| formula | system | functional | remark | result |
|---|---|---|---|---|
| Ge–O bond cleavage of the Ge(GeH3)2(OH)–OGeH3 cluster (native GeOx model) by HCl in water | associative route in 1 M pre-associated etchant with 3 extra explicit solvent waters | PBE0-D3(BJ)/SMD//B3LYP-D4 | this method missed its lab check | Δ‡G at 25 °C (greatest increase from the reactants or any preceding local minimum) 19.9 kJ/mol; per-bond log10 TST rate (rate in s⁻¹) for 1 M preassociated etchant at T = 25 °C 9.3 |
| solution-phase Si-Si bond oxidation of SiH(OH)2-SiH3 (Si cluster model, oxidizer: H2SO5, solvent: water) | one-step oxidation by 1 molar preassociated etchant with 3 added explicit waters | r2SCAN-D4/SMD//B3LYP-D4 | this method missed its lab check | Δ‡G at 25 °C (greatest increase from the reactants or any preceding local minimum) 60.3 kJ/mol; per-bond log10 TST rate (rate in s⁻¹) for 1 M preassociated etchant at T = 25 °C 2.2 |
| hydrolytic cleavage of the Si-O bond in aqueous Si(CH3)(OH)2-OH (a cluster representing a low-k OSG dielectric) | alt. to lowest path found, associative mechanism, pure H₂O, 3 additional explicit H₂O | LC-ωPBE-D3(BJ)/SMD//B3LYP-D4 | this method missed its lab check | Δ‡G at 25 °C (greatest increase from the reactants or any preceding local minimum) 116.1 kJ/mol |
| cleavage of the Y–O bond by H2O2 (O–O bond retained) in water for the Y(OH)2(H2O)-OY(OH)2(H2O) cluster model of Y2O3 | 3 additional explicit waters, etchant concentration 1 mol/L, via initial coordination of the entering group to the metal | ωB97M-V/C-PCM//B3LYP-D4 | this method missed its lab check; the metal has fewer neighbors than in many solids, so may react far more easily than its film; the metal may hold too few waters; ωB97M-V's barriers on metals are below measured ones; forms with a further bridge, which can be much lower, were left out | ΔG‡(25 °C, largest rise from reactants or any earlier minimum, incl. off-path) 60.9 kJ/mol; per-bond log10 TST rate (rate in s⁻¹) for 1 M etchant at T = 25 °C 2.1 |
| Si–Ge oxidation by HO2⁻(aq) in SiGe modeled as the SiH2(GeH3)-GeH3 cluster | cluster-continuum, 1 added explicit waters, etchant at 1 M, stepwise oxidative path | r2SCAN-D4/SMD//B3LYP-D4 | this method missed its lab check; with so few waters the barrier may be far off; ωB97M-V's barriers for Ge and SiGe are far above those from measured etch rates | Δ‡G at 25 °C (greatest increase from the reactants or any preceding local minimum) 30.4 kJ/mol; per-bond log10 TST rate (rate in s⁻¹) for 1 M etchant at T = 25 °C 7.5 |
| H3PO4-assisted Si-O hydrolysis step in aqueous etching of SiO2 (modeled by the Si(OSiH3)(OH)2-OH cluster) | microsolvated by 3 extra waters, 1 mol/L etchant, associative route | ωB97M-V/SMD//B3LYP-D4 | this method missed its lab check | Δ‡G at 25 °C (greatest increase from the reactants or any preceding local minimum) 80.1 kJ/mol; per-bond log10 TST rate (rate in s⁻¹) for 1 M etchant at T = 25 °C -1.2; log_10 of the per-bond second-order Eyring rate constant (M⁻¹ s⁻¹) at 25 °C in the dilute limit -1.2 |
| Si–Si bond rupture in aqueous medium with F⁻ as the etching species (silicon represented by the cluster Si(SiH3)(OH)2–SiH3) | no added explicit waters, c(etchant) = 1 mol dm⁻³, via an associative pathway | DLPNO-CCSD(T)/CBS//B3LYP-D4 plus ωB97M-V/SMD solvation | this method missed its lab check; with so few waters the barrier may be far off | Δ‡G at 25 °C (greatest increase from the reactants or any preceding local minimum) 19.5 kJ/mol; per-bond log10 TST rate (rate in s⁻¹) for 1 M etchant at T = 25 °C 9.4 |
| HF-mediated Si–Ge bond scission in the SiGe model cluster Si(GeH3)(OH)2-GeH3 in water | microsolvated by 6 extra waters, 1 mol/L etchant, associative route | ωB97M-V/C-PCM//B3LYP-D4 | this method missed its lab check; ωB97M-V's barriers for Ge and SiGe are far above those from measured etch rates | Δ‡G at 25 °C (greatest increase from the reactants or any preceding local minimum) 63.3 kJ/mol; per-bond log10 TST rate (rate in s⁻¹) for 1 M etchant at T = 25 °C 1.7 |
| the aqueous cleavage of the Si-N bond of SiF3-NHSiH3 (a cluster model of silicon nitride) by HF | 1 further explicit water, etchant at 1 mol/L, associative path | ωB97M-V/C-PCM//B3LYP-D4 | this method missed its lab check; rough, as its top isn't a saddle; ωB97M-V's Si-N barriers are far below those from measured etch rates | Δ‡G at 25 °C (greatest increase from the reactants or any preceding local minimum) 64.5 kJ/mol; per-bond log10 TST rate (rate in s⁻¹) for 1 M etchant at T = 25 °C 1.5 |
| aqueous cleavage of the Ge-O bond of Ge(GeH3)(OH)2-OGeH3 (a cluster model of germanium's native oxide) by water | alt. to lowest path found, associative mechanism, pure H₂O, 3 additional explicit H₂O | PBE0-D3(BJ)/SMD//B3LYP-D4 | this method missed its lab check | Δ‡G at 25 °C (greatest increase from the reactants or any preceding local minimum) 86.5 kJ/mol |
| aqueous-phase reaction of OH⁻ with Si(OH)3-SiH2SiH3 (Si cluster model) that breaks the Si-Si bond | microsolvated by 3 extra waters, 1 mol/L etchant, associative route | LC-ωPBE-D3(BJ)/SMD//B3LYP-D4 | this method missed its lab check | Δ‡G at 25 °C (greatest increase from the reactants or any preceding local minimum) 49.5 kJ/mol; per-bond log10 TST rate (rate in s⁻¹) for 1 M etchant at T = 25 °C 4.1 |
| oxidative attack of H2O2 on the Ge–Si bond of the GeH2(SiH3)–SiH3 cluster model of SiGe in water | 1 M etchant plus 2 more explicit water molecules, one-step oxidation channel, not the lowest channel identified | ωB97M-V/C-PCM//B3LYP-D4 | this method missed its lab check; ωB97M-V's barriers for Ge and SiGe are far above those from measured etch rates | Δ‡G at 25 °C (greatest increase from the reactants or any preceding local minimum) 155.7 kJ/mol |